We ran optB86b-vdW on a 5-layer stack of MoS2 in AbA CaC BcB CbC BaB stacking (site order: bottom to top, uppercase = anion) (remark: not checked against measurements) and found that its out-of-plane distance between the interfacial atomic planes of layers 1 and 2 from the bottom is 3.036 angstrom, its out-of-plane distance between the interfacial atomic planes of layers 2 and 3 from the bottom is 3.035 angstrom, its out-of-plane distance between the interfacial atomic planes of layers 3 and 4 from the bottom is 3.059 angstrom and its out-of-plane distance between the interfacial atomic planes of layers 4 and 5 from the bottom is 3.037 angstrom.
When a 5-layer stack of BN in Ab Ca Ab Ca Ac stacking (site order: bottom to top, uppercase = anion) is calculated with DFT-LDA (remark: not checked against measurements), the out-of-plane distance between the interfacial atomic planes of layers 1 and 2 from the bottom is 3.224 angstrom, the out-of-plane distance between the interfacial atomic planes of layers 2 and 3 from the bottom is 3.228 angstrom, the out-of-plane distance between the interfacial atomic planes of layers 3 and 4 from the bottom is 3.228 angstrom and the out-of-plane distance between the interfacial atomic planes of layers 4 and 5 from the bottom is 3.248 angstrom.
When a 3-layer stack of H-MoTe2 in AbA BcB AbA stacking (site order: bottom to top, uppercase = anion) is calculated with optB86b-vdW (remark: not checked against measurements), the out-of-plane distance between the interfacial atomic planes of layers 1 and 2 from the bottom is 3.446 angstrom and the out-of-plane distance between the interfacial atomic planes of layers 2 and 3 from the bottom is 3.446 angstrom.
We ran r²SCAN+rVV10 on a 5-layer stack of WS2 in AbA BcB AbA BaB AcA stacking (sites lettered from the bottom, anions in capitals) and found that its out-of-plane distance between the interfacial atomic planes of layers 1 and 2 from the bottom is 3.128 angstrom, its out-of-plane distance between the interfacial atomic planes of layers 2 and 3 from the bottom is 3.119 angstrom, its out-of-plane distance between the interfacial atomic planes of layers 3 and 4 from the bottom is 3.127 angstrom and its out-of-plane distance between the interfacial atomic planes of layers 4 and 5 from the bottom is 3.128 angstrom.
We ran optB86b-vdW on a stack of MoSe2, WSe2 and WSe2 (bottom to top) in AbA CaC BcB stacking (stacking listed bottom to top, anions in uppercase, layers strained to a common in-plane lattice constant) (remark: not checked against measurements) and found that its out-of-plane distance between the interfacial atomic planes of layers 1 and 2 from the bottom is 3.178 angstrom and its out-of-plane distance between the interfacial atomic planes of layers 2 and 3 from the bottom is 3.198 angstrom.
When a WSe2 multilayer with 3 layers ordered AbA, CaC, AbA from bottom to top (site order: bottom to top, uppercase = anion) is calculated with rev-vdW-DF2 (remark: not checked against measurements), the out-of-plane distance between the interfacial atomic planes of layers 1 and 2 from the bottom is 3.185 angstrom and the out-of-plane distance between the interfacial atomic planes of layers 2 and 3 from the bottom is 3.185 angstrom.
We ran rev-vdW-DF2 on a stack of α-In2Se3 (fourfold side down), α-In2Se3 (fourfold side up) and α-In2Se3 (fourfold side down) (bottom to top) in AbBcA BcAaB AbBcA stacking (site order: bottom to top, uppercase = anion) (remark: not checked against measurements) and found that its out-of-plane distance between the interfacial atomic planes of layers 1 and 2 from the bottom is 2.842 angstrom and its out-of-plane distance between the interfacial atomic planes of layers 2 and 3 from the bottom is 3.093 angstrom.